Calculated properties

With r2SCAN, we obtain for Mn occupying Mo sites at the coincidence-lattice interface of tetragonal MoSi2(110) against N-terminated TiN(111) (energetically preferred site, 0.71 nm² of interface per solute atom, 4:9 surface cells matched at 0.1°, mismatch strain of 0.9% and 0.6% taken up by TiN) (remark: an idealized interface, with no sites tried inside the TiN) a volume of the Voronoi polyhedron around the Mn solute of 13.4 Å³.